{"formula": "Cs₂MgSe₄Ti", "sg": "#70", "xc": "DFT-PBE", "formation energy [eV/atom]": -1.30}